Calculated properties

LAK ΔSCF on r2SCAN geometries run on InGaZnO₄ quenched into the amorphous state at 270 K ps⁻¹, Ga atom (neighbours O at 1.79, 1.86, 1.86 and 1.89 Å; nearest metal Zn at 3.11 Å), defect-free, quenched sample 2 (remark: not checked against measurements; a learned potential made the glass) finished: Ga 2p chemical shift in binding energy, referenced to the average of all Ga sites in the defect-free film = 0.23 eV
HSE06-D3(BJ)//r2SCAN+rVV10 run on amorphous SiO2 with 4.1 F per nm², ligand transfer F* + SiCl2(CH3)2 → Cl* + SiFCl(CH3)2, which hands Cl to a top Si atom (originally bonded to 3 O and 1 F), 1.45 nm² cell (remark: r2SCAN+rVV10 missed its lab check on barriers; one patch of a glass that a learned potential made) finished: activation barrier relative to the adsorbed state = 1.97 eV, TS energy relative to separated reactants = 1.32 eV, barrier for the reverse step, starting from the adsorbed products = 1.51 eV, max_(i<j) (Ej − Ei) along the reaction path, including desorption = 1.97 eV
PBEsol ΔSCF on r2SCAN+rVV10 geometries run on pristine ruthenium (0001) substrate, C atom (in C4O4W; bonded to O and W, and to 2 Ru of the surface; one of 2 alike) of the adsorbed product of the step W(CO)5* → W(CO)4* + CO* (earlier: W(CO)6 dissociates at its bond to CO), coverage 0.99 per nm² (remark: its lab check passed, but had no case like this; the product may have lower forms) finished: C 1s XPS peak position on a Fermi-referenced binding-energy scale calibrated with one measured line = 285.18 eV
r2SCAN+rVV10 run on Si(100)-(2×1), with one F on each dimer atom, etch step (*Ge)(*Si)(*SiF)SiF + HF(g) → (*Ge)(*Si)SiF2 + *SiHF (HF breaking the Si-Si dimer bond; Ge in place of one of the site's Si neighbours), 1.18 nm² cell finished: r(Si-F) at the TS, bond formed = 1.95 Å, r(Si-H) at the TS, bond formed = 2.10 Å, fluorine-hydrogen distance in the transition-state geometry, for the bond that breaks = 1.01 Å, Si–Si distance at the saddle point, bond broken by the reaction = 2.96 Å, lower bound on the magnitude of the transition-state imaginary frequency = 394 cm^-1
r2SCAN+rVV10 run on hydroxylated monoclinic HfO2(-111), with 2.3 terminal OH and 2.3 bridging OH per nm², Hf atom (in C6H16HfN2; bonded to 2 N, and to 3 O of the surface) of the adsorbed product of the step O-H* + O-Hf(NEtMe)3* → (O)2Hf(NEtMe)2* + HNEtMe (earlier: Hf(NEtMe)4 binds at O-H and loses NEtMe as HNEtMe), coverage 0.76 per nm² (remark: the product may have lower forms) finished: shortest Hf–N bond length = 2.02 Å, d_max(Hf–N) = 2.23 Å, shortest adsorbate–surface Hf–O distance = 1.90 Å, d_max(Hf–O) to the surface = 2.30 Å, Δz above the uppermost heavy atom of the adsorbate-free surface = 0.5 Å